Calculated properties

harmonic transition-state theory on r2SCAN+rVV10//rev-vdW-DF2 predicts that the reaction (CH3)2NNH2* → N(CH3)2* + NH2* on Mo(110) precovered with 1.1 PhMe per nm² (surface cell area 1.75 nm²) (remark: the same calculation in rev-vdW-DF2 missed its lab check on clean surfaces' barriers; may be too fast, as any rise to the separated fragments isn't counted) has a log10 of the forward rate coefficient in s⁻¹ at 200 °C of 9.8, a log10 of the forward rate coefficient in s⁻¹ at 300 °C of 10.4 and a log10 of the forward rate coefficient in s⁻¹ at 400 °C of 10.9.
harmonic transition-state theory on r2SCAN+rVV10//rev-vdW-DF2 predicts that the reaction Cu(P(CH3)3)* → Cu* + P(CH3)3* on Al/Cu-terminated θ-CuAl2(101) (remark: the same calculation in rev-vdW-DF2 missed its lab check on barriers) has a log10 of the forward rate coefficient in s⁻¹ at 200 °C of 4.6, a log10 of the forward rate coefficient in s⁻¹ at 300 °C of 6.0, a log10 of the forward rate coefficient in s⁻¹ at 400 °C of 7.0 and a lg(k<sub>rev</sub>/s⁻¹) at 300 °C, site-normalised, unit coverages of 8.5.
harmonic transition-state theory on RPBE//rev-vdW-DF2 predicts that the migration of the cyclo[C(CHCH<sub>3</sub>)CHCHCHCH] ligand from Ir(cyclo[C(CHCH<sub>3</sub>)CHCHCHCH])(cod)* onto the Ir(111) surface, leaving Ir(cod)* (cod: 1,5-cyclooctadiene) (remark: an adsorbate's ring lies on the surface, and has nearly left its metal) has a log10 of the forward rate coefficient in s⁻¹ at 200 °C of 11.0, a log10 of the forward rate coefficient in s⁻¹ at 300 °C of 11.4 and a log10 of the forward rate coefficient in s⁻¹ at 400 °C of 11.8.
harmonic transition-state theory on RPBE//rev-vdW-DF2 gives the surface step AlH(CH3)2Cl* + RuCl3* → Ru(CH3)Cl3* + AlH(CH3)Cl* on the Al/Ru-terminated (110) face of RuAl (remark: only an estimate, as no saddle converged) a common logarithm of the rate constant of the forward reaction in s⁻¹ per site, at 200 °C and unit coverages of 8.4, a common logarithm of the rate constant of the forward reaction in s⁻¹ per site, at 300 °C and unit coverages of 9.2, a common logarithm of the rate constant of the forward reaction in s⁻¹ per site, at 400 °C and unit coverages of 9.8 and a lg(k<sub>rev</sub>/s⁻¹) at 300 °C, site-normalised, unit coverages of -2.5.
harmonic transition-state theory on RPBE//rev-vdW-DF2 gives the reaction Ru(acac)2(CO)2* → Ru(CH3C(O)CHC(CH2)O)(acac)(CO)2* + H* on Ru(10-15) precovered with 5.9 Al per nm² (1.69 nm² cell, acac: acetylacetonate) (remark: may be too fast, as any rise to the separated fragments isn't counted) a log10 of the forward rate coefficient in s⁻¹ at 200 °C of 6.3, a log10 of the forward rate coefficient in s⁻¹ at 300 °C of 7.4, a log10 of the forward rate coefficient in s⁻¹ at 400 °C of 8.1 and a log10 of the reaction probability per gas-surface collision at 300 °C of -0.1.
harmonic transition-state theory on optB88-vdW//rev-vdW-DF2 predicts that splitting of HfH(NH<sub>2</sub>)Cl* into HfHCl* + NH<sub>2</sub>* on the mixed hafnium/nitrogen-terminated HfN(100) surface (remark: the same calculation in rev-vdW-DF2 missed its lab check on barriers) has a log10 of the forward rate coefficient in s⁻¹ at 200 °C of 0.6, a log10 of the forward rate coefficient in s⁻¹ at 300 °C of 2.8, a log10 of the forward rate coefficient in s⁻¹ at 400 °C of 4.3 and a lg(k<sub>rev</sub>/s⁻¹) at 300 °C, site-normalised, unit coverages of 9.6.
harmonic transition-state theory on rev-vdW-DF2 gives CH<sub>3</sub>C(O)CHC(CH<sub>2</sub>)O* dissociation to CH<sub>3</sub>CCHC(CH<sub>2</sub>)O* and O* on NiSi(010) with mixed Ni/Si termination (indexed with b < a < c) (remark: this method missed its lab check on barriers) a log10 of the forward rate coefficient in s⁻¹ at 200 °C of -0.4, a log10 of the forward rate coefficient in s⁻¹ at 300 °C of 1.9, a log10 of the forward rate coefficient in s⁻¹ at 400 °C of 3.6 and a lg(k<sub>rev</sub>/s⁻¹) at 300 °C, site-normalised, unit coverages of -4.9.
harmonic transition-state theory on r2SCAN+rVV10//rev-vdW-DF2 gives conversion of surface-bound Rh(N,N′-dimethylacetamidinato)(CO)<sub>2</sub> into Rh(CH<sub>3</sub>NC(CH<sub>3</sub>)NCH<sub>2</sub>)(CO)<sub>2</sub>* and an adsorbed H atom on a (111) rhodium surface with a coadsorbed C<sub>2</sub>H<sub>5</sub> layer of 5.1 per nm² (1.57 nm² cell, Me-amd: N,N'-dimethylacetamidinate) (remark: the same calculation in rev-vdW-DF2 missed its lab check on clean surfaces' barriers; a ligand is bound by another atom than usual; the slab's lower magnetic state isn't used; may be too fast, as any rise to the separated fragments isn't counted) a log10 of the forward rate coefficient in s⁻¹ at 200 °C of 3.1, a log10 of the forward rate coefficient in s⁻¹ at 300 °C of 4.8 and a log10 of the forward rate coefficient in s⁻¹ at 400 °C of 6.0.